Calculated properties

With HSE06 hybrid DFT, we obtain for a neutral Na vacancy (site 2 of 2) in Na2BeGeSe4 in I-4 (32-atom cell) a calculated largest energy gap near the Fermi level of 2.804 eV and a calculated HOMO-LUMO energy gap ΔEHL of 0.000 eV. Calculations on a neutral O interstitial in Ba2VPO7 in Cm (33-atom cell) with r2SCAN meta-GGA yield a calculated largest energy gap near the Fermi level of 3.235 eV and a calculated HOMO-LUMO energy gap ΔEHL of 3.235 eV. With DD-r²SCANH, we obtain for S on the O site (SO) (site 1 of 3) in HfLa₂MgO₆ in P2₁/c (1 out of 24) a calculated largest energy gap near the Fermi level of 6.326 eV and a calculated HOMO-LUMO energy gap ΔEHL of 6.326 eV. With HSE06 hybrid DFT, we obtain for Cl on the F site (ClF) (next to 1 Hf and 1 Li) in HfCaLi₂F₈ in I4̄ (1 out of 32) a calculated largest energy gap near the Fermi level of 7.396 eV and a calculated HOMO-LUMO energy gap ΔEHL of 7.396 eV. Calculations on a sheet of Hf3Zr2S4Se6 with r²SCAN+rVV10 yield a calculated largest energy gap near the Fermi level of 1.042 eV and a calculated HOMO-LUMO energy gap ΔEHL of 1.042 eV. With HSE06 hybrid DFT, we obtain for Co substituting for Fe in Fe2TiO5 in C2/c (1 in 8) a calculated largest energy gap near the Fermi level of 2.862 eV, a calculated HOMO-LUMO energy gap ΔEHL of 2.862 eV, a total spin magnetic moment of the cell of 1 μ_B and a maximum local spin moment of 4.038 μ_B. As measured, undoped Fe2TiO5 (Cmcm) has a band gap of 2.2 eV. With HSE06 hybrid DFT, we obtain for MnC₆N₆H₈O₂ in C2/m a calculated largest energy gap near the Fermi level of 4.946 eV, a calculated HOMO-LUMO energy gap ΔEHL of 4.946 eV and a maximum local spin moment of 4.429 μ_B. Calculations on P on the Te site (PTe) in CsTe in Pbam (1 out of 16) with r2SCAN meta-GGA yield a calculated largest energy gap near the Fermi level of 0.503 eV and a calculated HOMO-LUMO energy gap ΔEHL of 0.503 eV.